Calculated properties

H2S adsorbed on a β-Si3N4(0001) surface terminated with 6.0 NH2 nm⁻² and 6.0 NH nm⁻², coverage 0.67 per nm², intact | r²SCAN+rVV10 | adsorption-induced deformation energy of the surface: 0.04 eV | adsorbate contribution to the deformation energy: 0.01 eV | interaction energy of the deformed adsorbate and surface: -0.37 eV | non-local van der Waals contribution to the adsorption energy: -0.12 eV | change in zero-point energy upon adsorption: 0.05 eV | largest harmonic wavenumber of the adsorbed species: 2583 1/cm
rutile cell of 12 TiO2 formula units with 2 Ti replaced with Al and 1 O atom removed, lowest arrangement found, stress-free, space group Pm | r²SCAN+rVV10 (remark: not checked against measurements) | mean distance between titanium and its coordinating neighbours: 1.943 Å | shortest bond distance involving titanium: 1.827 Å | effective number of nearest neighbors around Ti: 5.7 | Δr_max(Ti) from the ideal site: 0.45 Å | mean distance between aluminum and its coordinating neighbours: 1.847 Å | shortest bond distance involving aluminum: 1.791 Å
the reaction CCHCH(O)CCC* → CCCCHO* + CHC* on Mo(110) | r²SCAN+rVV10//rev-vdW-DF2 (remark: the same calculation in rev-vdW-DF2 missed its lab check) | reaction barrier measured from the adsorbed reactant: 0.36 eV
the gas-phase silylation RhCl(CO)2 + SiH4 → Rh(SiH3)(CO)2 + HCl | ωB97M-V//ωB97X-D3(BJ) (remark: not checked against measurements; the saddle lies below the separated products) | enthalpy barrier at 298 K with respect to the free reactants on the singlet potential energy surface: 8.9 kJ/mol